monoclinic Cs₃CeY₂S₆ (cesium cerium yttrium sulfide) [C2/m] was studied in r2SCAN+rVV10, where its J_s equals 0.033 T.
Within r2SCAN, monoclinic Ti-Nb-Fe compound Ti₃NbFe [C2/m] is found to have a J_s of 0.032 T and a spin polarization P at the Fermi energy of -6 %.
Within r2SCAN, monoclinic Fe-Al compound Fe₇Al₃ [C2/m] is found to have a J_s of 1.62 T and a spin polarization P at the Fermi energy of -11 %.
Sr4ScTi3O12 [Im-3m] was studied in r2SCAN, where its J_s equals 0.046 T and its spin polarization P at the Fermi energy equals -59 %.